First-principles data

| compound | space group | case | theory | remark | result |
|---|---|---|---|---|---|
| AlInPt2Cd4 | P-6m2 | - | PBEsol | - | wavenumber of the lowest-lying optical phonon at the Brillouin zone centre (negative if imaginary) 50.58 cm⁻¹ |
| Rh2O3(II)-type gallium oxide | - | +1% (010) biaxial strain | PBEsol | - | wavenumber of the lowest-lying optical phonon at the Brillouin zone centre (negative if imaginary) 132.6 cm⁻¹ |
| Cu2Sn2As3Sb | C2 | - | MACE-MPA-0 (machine-learned potential) | - | wavenumber of the lowest-lying optical phonon at the Brillouin zone centre (negative if imaginary) 57.97 cm⁻¹ |
| BaSrLaRuO6 | R3 | +3% uniaxial strain along [11-20] | HSE06 | not the ground state | wavenumber of the lowest-lying optical phonon at the Brillouin zone centre (negative if imaginary) 51.68 cm⁻¹ |
| Zn2Pd2Sc | P-3m1 | - | HSE06 | - | wavenumber of the lowest-lying optical phonon at the Brillouin zone centre (negative if imaginary) 92.72 cm⁻¹ |
| Mg3CdO4 | Pmm2 | - | r2SCAN | - | wavenumber of the lowest-lying optical phonon at the Brillouin zone centre (negative if imaginary) 70.42 cm⁻¹; κ_l,avg (300 K) 9.501 W m-1 K-1; Tr(κ_L)/3 at 300 K with zero isotopic mass variance 9.661 W m-1 K-1 |
| Zn2CaP | Cm | - | PBEsol | - | wavenumber of the lowest-lying optical phonon at the Brillouin zone centre (negative if imaginary) 93.14 cm⁻¹ |
| SnNi2Ta | Fm-3m | - | PBEsol | - | wavenumber of the lowest-lying optical phonon at the Brillouin zone centre (negative if imaginary) 125.3 cm⁻¹ |
| L12 CrPd3 | Pm-3m | - | PBEsol | not the ground state | wavenumber of the lowest-lying optical phonon at the Brillouin zone centre (negative if imaginary) 149.1 cm⁻¹ |
| Sc5LuN6 | P-3m1 | - | PBEsol | - | wavenumber of the lowest-lying optical phonon at the Brillouin zone centre (negative if imaginary) 88.61 cm⁻¹ |
| Zn2Pt4HfMg | P4/mmm | - | PBEsol | - | wavenumber of the lowest-lying optical phonon at the Brillouin zone centre (negative if imaginary) -38.70 cm⁻¹ |
| Ge2SSe3 | Cm | -3.6% (001) biaxial strain | SevenNet-l3i5+D3(BJ) (machine-learned potential) | - | wavenumber of the lowest-lying optical phonon at the Brillouin zone centre (negative if imaginary) 53.70 cm⁻¹ |
| Co3TaTi4 | P4/mmm | - | PBEsol | - | wavenumber of the lowest-lying optical phonon at the Brillouin zone centre (negative if imaginary) 68.11 cm⁻¹ |
| SnPt4Zr | F-43m | at the lattice parameters of ZrNi4Sn | MACE-MPA-0 (machine-learned potential) | - | wavenumber of the lowest-lying optical phonon at the Brillouin zone centre (negative if imaginary) -114.0 cm⁻¹ |
| Cd2MgS2Te | P3m1 | - | PET-OMAD-S (machine-learned potential) | - | wavenumber of the lowest-lying optical phonon at the Brillouin zone centre (negative if imaginary) 33.99 cm⁻¹ |
| GaMnSi | I4/mmm | -2% (001) biaxial strain | SevenNet-0 (machine-learned potential) | doubtful: it relaxed to a cell whose proportions differ from the given one's by over 8% | wavenumber of the lowest-lying optical phonon at the Brillouin zone centre (negative if imaginary) 47.61 cm⁻¹ |